DFT results

Mg2MnIBr5 in Cm; rVV10 (remark: doubtful); hole eff. mass (directional harmonic avg.): 1.038 m0